Calculated properties

Within DFT-r2SCAN, CoRh₃ in No. 194 is found to have a largest atomic moment of 2.28 μB, a magnetisation of 0.85 T, a size of the spin polarisation at Fermi level of 14 % and a lead of parallel spins over the best other order of 126 meV per magnetic atom. Li₂MgSiSe₄ in No. 82 was studied in DFT-r2SCAN, where its calculated least direct gap equals 3.33 eV. The (010) surface of TlAgMgCdSe4 in P2221 was studied in DFT-r2SCAN, where its surface energy equals 0.30 J/m². The (10-1) surface of Rb2MgHfS4 in P2/c was studied in r2SCAN+rVV10, where its semilocal ionisation energy equals 4.63 eV and its semilocal electron affinity equals 2.19 eV. ZrW₃Zn in No. 99 was studied in DFT-r2SCAN, where its density equals 14.02 g/cm³, its energy above competing phases equals 86 meV/atom, its cohesive energy equals 6.28 eV/atom and its states at Fermi level equals 0.55 per eV per atom. PbS2 in I4/mcm was studied in r2SCAN+rVV10, where its shear modulus equals 26 GPa and its Young's modulus equals 69 GPa. Within DFT-r2SCAN, La₃InN₂ in No. 194 is found to have a bulk modulus of 74 GPa. Within DFT-r2SCAN, LaZrAs in P4/nmm is found to have a density of 6.71 g/cm³, an energy above competing phases of 89 meV/atom, a cohesive energy of 5.30 eV/atom and a states at Fermi level of 0.44 per eV per atom. Within DFT-r2SCAN, SrBiZnVO₆ in No. 62 is found to have a volume of 15.0 Å³ per atom. Within DFT-r2SCAN, Ta₉TlGaTe₄ in No. 123 is found to have a formation energy of -0.13 eV per atom. Within PBEsol, at the excited state's structure, BaSrSiO₄ in No. 19 is found to have a depth of Ce³⁺'s 5d level below the conduction band of 1.20 eV. The (11-20) surface of MgRh2Ge2 in P-3m1 was studied in DFT-r2SCAN (remark: on (11−20), nearest to Rh), where its barrier to splitting gaseous H2 in r2SCAN equals 0.05 eV. μ-Ta₇Fe₆ was studied in DFT-r2SCAN, where its bulk modulus equals 202 GPa. Mn₈Pt₇Be in No. 139 was studied in DFT-r2SCAN, where its density equals 13.08 g/cm³, its energy above competing phases equals 58 meV/atom, its cohesive energy equals 4.98 eV/atom and its states at Fermi level equals 0.31 per eV per atom. Within DFT-r2SCAN, Y6Zr6N11 in C2/m is found to have a density of 6.42 g/cm³, a cohesive energy of 6.73 eV/atom and a states at Fermi level of 0.194 per eV per atom. Within DFT-r2SCAN, K₇CuTa₈O₂₄ in No. 99 is found to have a magnetic moment of 0.00 μB per atom.